Cd2Rb5Tl11 in Amm2, #38, after r2SCAN structural relaxation, unit cell with a < c < b by GGA-PBEsol -> (ρ₀λ)_a, constant mean free path 23.1 ×10⁻¹⁶ Ω m², product of bulk resistivity and electron mean free path for current along b, with constant mean free path 189 ×10⁻¹⁶ Ω m², ρ₀λ product along c (constant mean free path approximation) 336 ×10⁻¹⁶ Ω m², ρ_0λ from the directionally averaged conductivity in the constant-mean-free-path approximation 58.2 ×10⁻¹⁶ Ω m²
[Zn(NH2OH)2(H2O)4]2+ cation in aqueous media, octahedral, singlet, ligand bound by 1 O on N and 1 amine N, protonated at O on N and amine N; ligand, in any protonation state: hydroxylamine by B3LYP-D4/C-PCM with no outer waters (remark: a structure keeps a stray imaginary mode) -> O–H bond length for the most positively charged H 0.971 Å, zero-point vibrational energy (ZPVE) 486.1 kJ/mol, coordination number of the Zn center 6
gas-phase reaction PtI → Pt + I by a collision-limit estimate on r2SCAN-D4//PBE0-D3(BJ) (remark: not checked against measurements; spin-orbit coupling is treated only roughly; a ground state's spin is unsure; the program warned about an electronic state) -> upper bound on log10(k∞/s⁻¹) at 200 °C -13.0, upper bound on log10(k∞/s⁻¹) at 300 °C -8.2, upper bound on log10(k∞/s⁻¹) at 400 °C -4.8
unsupported (111) nanosheet of 5 cation layers taken from the cubic P-43m polymorph of HfO2, 4 H2O adsorbed on each surface per 44 Å² cell by r2SCAN+rVV10 (remark: not checked against measurements; the film left that phase as it relaxed, and what it became depends on the search; some molecules are loosely bound and turn easily; sensitive to the arrangement of H) -> avg. O bond length (O CN = 3, lower-E_vac side) 2.12 Å, average Bader charge of O bonded to 3 cations at the surface with the lower vacuum level -1.32 e, avg. O bond length (O CN = 4, lower-E_vac side) 2.20 Å, average Bader charge of O bonded to 4 cations at the surface with the lower vacuum level -1.35 e, avg. bond length of OH bound to 1 cation (lower-E_vac face) 2.06 Å, mean net charge per OH from Bader analysis (bound to 1 cation, lower-vacuum-level face) -0.69 e
hydroxylated α-Al2O3(0001) slab with 15.3 bridging OH per nm² of surface, ordered monolayer of the silanetriol C6H8O3Si (O-H* + R-Si(OH)3 → O-Si(OH)2R* + H2O, R = phenyl) by r2SCAN+rVV10 on rev-vdW-DF2 geometries (remark: this kind of calculation missed its lab check; the silanes aren't cross-linked) -> more stable of the coverages 3.41 and 5.11 by energy per molecule 3.41 molecules/nm²
amorphous InGaZnO4 surface with an OH density of 6.9 nm⁻², reaction O-AlMe(OiPr)* + H2O → O-Al(OH)(OiPr)* + CH4 (co-reactant's ligand exchange; following O-H* + AlMe2(OiPr) → O-AlMe(OiPr)* + CH4; the grafted Al is bonded to two O of the surface), cell cross-section 1.16 nm² parallel to the surface by r2SCAN+rVV10 (remark: this method missed its lab check on barriers; one patch of a glass that a learned potential made) -> surface reaction barrier from the adsorbed reactant, E_act 1.29 eV, ΔE_TS with reactants at infinite separation as reference 0.37 eV, reverse activation barrier measured from the adsorbed final state 1.99 eV
(0001)-oriented 4H-SiC whose topmost Si atoms each carry one OH, RuO4 adsorbed, 0.98 nm² supercell, gas pressure 10 Pa by transition-state theory on r2SCAN+rVV10 (remark: not checked against measurements; an electron probably moves on adsorption; on the hexagonally stacked one of this polytype's two terraces) -> log10 θ_mol,eq (fractional, non-reactive) at 250 °C -8.2
dissociative electron attachment to gas-phase W(C6H6)(CO)3 producing W(C6H6)(CO)2⁻ and CO by r2SCAN-D4//ωB97X-D3(BJ) (remark: not checked against measurements) -> 0 K thermochemical threshold energy 1.31 eV